At the r2SCAN+rVV10 level, PhSH adsorbed on hydroxylated monoclinic ZrO2(-111), with 4.5 bridging OH per nm² (coverage 0.75 per nm², intact) (remark: at best metastable, as a reacted form is lower in r2SCAN+rVV10) shows a shortest bond from adsorbate S to surface Zr of 2.92 Å.